DFT results

[HSE06 with spin–orbit coupling] Sr3Si2B6O16 (space group P-1), n-type conduction: thermoelectric power (TEP) at 900 K with doping of 1e+18 per cubic centimetre = -559 uV/K, thermoelectric power (TEP) at 900 K with doping of 1e+19 per cubic centimetre = -362 uV/K, thermoelectric power (TEP) at 900 K with doping of 1e+20 per cubic centimetre = -180 uV/K, thermoelectric power (TEP) at 900 K with doping of 1e+21 per cubic centimetre = -80 uV/K
[HSE06 with spin–orbit coupling] InSbSe4 (space group P2/m), hole carriers: thermoelectric power (TEP) at 900 K with doping of 1e+18 per cubic centimetre = -34 uV/K, thermoelectric power (TEP) at 900 K with doping of 1e+19 per cubic centimetre = -19 uV/K, thermoelectric power (TEP) at 900 K with doping of 1e+20 per cubic centimetre = 112 uV/K, thermoelectric power (TEP) at 900 K with doping of 1e+21 per cubic centimetre = 143 uV/K
[r2SCAN with spin–orbit coupling] Ag2Ga2TeSe3 (space group C2), electrons: thermoelectric power (TEP) at 900 K with doping of 1e+18 per cubic centimetre = -346 uV/K, thermoelectric power (TEP) at 900 K with doping of 1e+19 per cubic centimetre = -174 uV/K, thermoelectric power (TEP) at 900 K with doping of 1e+20 per cubic centimetre = -64 uV/K
[r2SCAN with spin–orbit coupling] C18H6Mg3O12 (space group R-3), electrons: thermoelectric power (TEP) at 900 K with doping of 1e+18 per cubic centimetre = -799 uV/K, thermoelectric power (TEP) at 900 K with doping of 1e+19 per cubic centimetre = -600 uV/K, thermoelectric power (TEP) at 900 K with doping of 1e+20 per cubic centimetre = -402 uV/K, thermoelectric power (TEP) at 900 K with doping of 1e+21 per cubic centimetre = -200 uV/K
[r2SCAN with spin–orbit coupling] LaTiSbO6 (space group P312), hole carriers (remark: The holes are so heavy that they may hop rather than move in bands, which the calculation assumes): thermoelectric power (TEP) at 900 K with doping of 1e+18 per cubic centimetre = 908 uV/K, thermoelectric power (TEP) at 900 K with doping of 1e+19 per cubic centimetre = 710 uV/K, thermoelectric power (TEP) at 900 K with doping of 1e+20 per cubic centimetre = 511 uV/K, thermoelectric power (TEP) at 900 K with doping of 1e+21 per cubic centimetre = 313 uV/K
[r2SCAN with spin–orbit coupling] BaSrZn2O2Te2 (space group P3m1), n-type conduction: thermoelectric power (TEP) at 900 K with doping of 1e+18 per cubic centimetre = -530 uV/K, thermoelectric power (TEP) at 900 K with doping of 1e+19 per cubic centimetre = -342 uV/K, thermoelectric power (TEP) at 900 K with doping of 1e+20 per cubic centimetre = -213 uV/K, thermoelectric power (TEP) at 900 K with doping of 1e+21 per cubic centimetre = -114 uV/K
[r2SCAN with spin–orbit coupling] ZrAs2 (space group Pnma), electrons (remark: The undoped crystal's own electrons and holes change the coefficient by 10 μV/K or more up to 10²¹ per cm³ at 300 K, up to 10²¹ at 600 K and up to 10²¹ at 900 K, and the second set's often at heavier doping and lower temperature too. Those values hang on the overlap, and on giving electrons and holes the same relaxation time. r2SCAN can close a real gap. HSE06 gives these bands no gap): thermoelectric power (TEP) at 900 K with doping of 1e+18 per cubic centimetre = -13 uV/K, thermoelectric power (TEP) at 900 K with doping of 1e+19 per cubic centimetre = -13 uV/K, thermoelectric power (TEP) at 900 K with doping of 1e+20 per cubic centimetre = -17 uV/K, thermoelectric power (TEP) at 900 K with doping of 1e+21 per cubic centimetre = -39 uV/K
[HSE06 with spin–orbit coupling] La3TaO7 (space group P-1), n-type conduction: thermoelectric power (TEP) at 900 K with doping of 1e+18 per cubic centimetre = -734 uV/K, thermoelectric power (TEP) at 900 K with doping of 1e+19 per cubic centimetre = -536 uV/K, thermoelectric power (TEP) at 900 K with doping of 1e+20 per cubic centimetre = -338 uV/K, thermoelectric power (TEP) at 900 K with doping of 1e+21 per cubic centimetre = -142 uV/K
[HSE06 with spin–orbit coupling] Cu2ZnSnS4 (space group I-42m), n-type conduction: thermoelectric power (TEP) at 900 K with doping of 1e+18 per cubic centimetre = -438 uV/K, thermoelectric power (TEP) at 900 K with doping of 1e+19 per cubic centimetre = -250 uV/K, thermoelectric power (TEP) at 900 K with doping of 1e+20 per cubic centimetre = -124 uV/K
[r2SCAN with spin–orbit coupling] Sb3O4Cl (space group P2/c), n-type conduction: thermoelectric power (TEP) at 900 K with doping of 1e+18 per cubic centimetre = -735 uV/K, thermoelectric power (TEP) at 900 K with doping of 1e+19 per cubic centimetre = -537 uV/K, thermoelectric power (TEP) at 900 K with doping of 1e+20 per cubic centimetre = -341 uV/K, thermoelectric power (TEP) at 900 K with doping of 1e+21 per cubic centimetre = -159 uV/K
[r2SCAN with spin–orbit coupling] SmCuP2 (space group I4/mmm), hole carriers (remark: The undoped crystal's own electrons and holes change the coefficient by 10 μV/K or more up to 10²¹ per cm³ at 300 K, up to 10²¹ at 600 K and up to 10²¹ at 900 K, and the second set's often at heavier doping and lower temperature too. Those values, of which some even have their sign reversed, hang on the overlap, and on giving electrons and holes the same relaxation time. r2SCAN can close a real gap. In the DFT code and without spin-orbit coupling, HSE06 gives these bands no gap): thermoelectric power (TEP) at 900 K with doping of 1e+18 per cubic centimetre = -9 uV/K, thermoelectric power (TEP) at 900 K with doping of 1e+19 per cubic centimetre = -9 uV/K, thermoelectric power (TEP) at 900 K with doping of 1e+20 per cubic centimetre = -10 uV/K, thermoelectric power (TEP) at 900 K with doping of 1e+21 per cubic centimetre = -20 uV/K
[HSE06 with spin–orbit coupling] cubic double perovskite Sr2ZnWO6, hole carriers: thermoelectric power (TEP) at 900 K with doping of 1e+18 per cubic centimetre = 838 uV/K, thermoelectric power (TEP) at 900 K with doping of 1e+19 per cubic centimetre = 640 uV/K, thermoelectric power (TEP) at 900 K with doping of 1e+20 per cubic centimetre = 442 uV/K, thermoelectric power (TEP) at 900 K with doping of 1e+21 per cubic centimetre = 248 uV/K